We ran r²SCAN ΔSCF on r²SCAN+rVV10 geometries on a surface Zn atom (bonded to 3 O, and to O of the adsorbate; 1.4 Å below the adsorbate-free surface's top heavy atom) beside the adsorbed product of the step OH* + CF3COOH → O2CCF3* + H2O on hydroxylated w-ZnO(0001) with a bridging OH coverage of 5.6 nm⁻² (surface concentration Γ = 0.92 nm⁻²) (remark: its lab check passed, but had no case like this; the slab has an unscreened polarization field; the product may have lower forms) and found that its final-state (screening) part of the Zn 2p3/2 shift (relative to the substrate's own line) is 0.16 eV.